{"formula": "gas-phase reaction Al(CH3CH(CH3)O)(CH3)2 + Si(NH2)4 → Al(NHSi(NH2)3)(CH3)2 + CH3CH(CH3)OH", "case": "second reactant: a molecular model of an amino group; surface modeled: silicon nitride", "xc": "transition-state theory with Eckart tunneling on r²SCAN-D4//ωB97X-D3(BJ)", "remark": "not checked against measurements; overstated, as the saddle lies below the reactants", "common logarithm of the high-pressure limiting rate coefficient in cm³ molecule⁻¹ s⁻¹ at 100 °C": -10.8, "common logarithm of the high-pressure limiting rate coefficient in cm³ molecule⁻¹ s⁻¹ at 200 °C": -12.0, "common logarithm of the high-pressure limiting rate coefficient in cm³ molecule⁻¹ s⁻¹ at 300 °C": -12.7, "common logarithm of the high-pressure limiting rate coefficient in cm³ molecule⁻¹ s⁻¹ at 400 °C": -13.1}